Simulation summary

A lithium dopant on a magnesium site neighboring a lithium dopant on a magnesium site (LiMg–LiMg) in periclase (MgO) (charge -1, spin 1/2, about C2v symmetry, nucleus: Mg with 6 O at 2.09 to 2.17 Å, 4.59 Å from the atom with the most spin, mean of 2 alike) was studied in DFT-HSE06 (remark: HSE06, which gave the structure, may spread the hole too far), where its quadrupole coupling eQVzz/h of ²⁵Mg equals 2.64 MHz, its field-gradient asymmetry η equals 0.12 and its net spin on the atom (in its Voronoi cell) equals 0.001 electrons. La on Hf's site next to Mg on Hf's site in HfO2 (space group Pca21) (charge 0, spin 1/2, about C1 symmetry, nucleus: Mg with 7 O at 2.00 to 2.46 Å, part of the defect, 2.46 Å from the atom with the most spin) was studied in r²SCAN on HSE06 geometries (remark: the electron may be partly the host's own), where its quadrupole coupling eQVzz/h of ²⁵Mg equals 9.31 MHz and its net spin on the atom (in its Voronoi cell) equals -0.001 electrons.